Computed values

ωB97X-D3(BJ) run on gaseous ReO3H⁻, doublet, anion of: hydridotrioxorhenium finished: largest O–Re–O bond angle = 124 deg